First-principles data

At the r²SCAN level, tetragonal Zr2Ti3N5 (I4/mmm, no. 139) shows a D(E) averaged from about 0.2 eV below to about 0.2 eV above EF of 0.418 states/eV per atom.

At the GGA-PBEsol level, cubic RhRuZn2 (Fm-3m, no. 225) shows a D(E) averaged from about 0.2 eV below to about 0.2 eV above EF of 1.326 states/eV per atom, a ⟨vF⟩ of 3.309 10⁵ m/s, an electron spin polarization in an energy window around EF of -38.18 %, a G_VRH of 71.63 GPa, a Hill-averaged Young's modulus of 192.4 GPa and an elastic constant C11 of 243.0 GPa.